Computed values

According to HISS, Mo2CuNi (space group Pmm2) has a density of states within about 0.2 eV of the Fermi level of 0.412 states/eV per atom and a mean Fermi velocity of 4.918 10⁵ m/s.
At the PBEsol level, In2GaBi3 (space group I-4m2) shows a density of states within about 0.2 eV of the Fermi level of 0.125 states/eV per atom, a shear modulus (Hill average) of 15.02 GPa, a Young's modulus (Hill average) of 39.76 GPa, an elastic constant C11 of 59.84 GPa, an elastic constant C12 of 21.77 GPa and an elastic constant C13 of 31.03 GPa.
According to OFR2, Zr3SiC (space group Pm-3m) has a density of states within about 0.2 eV of the Fermi level of 0.787 states/eV per atom.
At the HSEsol level, Zr2Zn2GaAl (space group P-6m2) shows a density of states within about 0.2 eV of the Fermi level of 0.332 states/eV per atom.
At the HSE06 level, CaAuGe (space group P6_3/mmc) shows a density of states within about 0.2 eV of the Fermi level of 0.593 states/eV per atom.
At the LDA level, HfTaF6 (space group Fm-3m) (remark: doubtful: a missing or small moment may come from starting with too little spin, or none) shows a density of states within about 0.2 eV of the Fermi level of 0.922 states/eV per atom.
According to PBEsol, NbCu2Al (space group P4mm) has a density of states within about 0.2 eV of the Fermi level of 0.345 states/eV per atom, a mean Fermi velocity of 5.949 10⁵ m/s, a shear modulus (Hill average) of 68.31 GPa, a Young's modulus (Hill average) of 179.3 GPa, an elastic constant C11 of 238.8 GPa and an elastic constant C12 of 108.9 GPa.
According to PBEsol, NbTaMo4 (space group Cmmm) has a density of states within about 0.2 eV of the Fermi level of 0.444 states/eV per atom.